Computed values

crystal, system, theory, remark, +2/0 thermodynamic transition level with respect to the VBM of bixbyite In2O3 [eV], transition level below conduction band of bixbyite In2O3 (+2/0) [eV], (+2/0) charge transition level above the VBM of amorphous Al2O3 [eV], depth of the (+2/0) defect level below the conduction band edge of amorphous Al2O3 [eV]
near-interfacial O_i defect in a heterostructure of a-Al2O3 on bixbyite In2O3(001), "2.7 Å into the amorphous Al2O3 from interface 2, bonded to 1 Al + 1 In + 1 O at charge +2, bonded to 3 Al at charge -2", HSE06, one site in one model; not converged with the cell's size; its depth differs with its charge; this method missed its lab check, 1.29, 1.31, 0.94, 4.50